| formula | symmetry | system | functional | remark | result |
|---|---|---|---|---|---|
| clean alpha-Al2O3 (0001) | - | ordered monolayer of the carboxylic acid C12H24O3 (R-COOH → RCOO* + H*, R = 11-hydroxyundecyl, H* on a surface anion), 2.56 molecules per nm², 1 per cell | optB88-vdW on rev-vdW-DF2 geometries | not checked against measurements | monolayer formation energy per molecule from the uncoated substrate and the vapor (negative values favorable) -3.60 eV |
| the gas-phase dissociative ionization e⁻ + AuF3 → AuF2⁺ + F + 2 e⁻ | - | - | ωB97M-V//ωB97X-D3(BJ) | not checked against measurements | 0 K thermochemical limit for the reaction 13.78 eV |
| gas-phase dissociative electron attachment e⁻ + Ni(OH)(Me-amd) → Ni(Me-amd) + OH⁻ | - | Me-amd: N,N'-dimethylacetamidinato | B2GP-PLYP-D3(BJ)//ωB97X-D3(BJ) | not checked against measurements | 0 K thermochemical limit for the reaction 1.69 eV |
| monoclinic ZrO2 | P21/c | Be on Zr's site | DFT-r2SCAN | - | number of singly occupied orbitals in the +2 charge state 0.0; number of singly occupied orbitals in the +1 charge state 1; number of singly occupied orbitals in the 0 charge state 0.0; number of singly occupied orbitals in the -2 charge state 0.0 |